Calculated properties

DFT-PBEsol run on body-centered cubic niobium metal, Al(Nb) (remark: this method makes the host too soft in shear; this method missed its lab check) finished: slope of the formation energy with tensile biaxial strain in the (110) plane = 12 meV/%, slope of the formation energy with tensile strain under uniaxial stress along [100] = 8 meV/%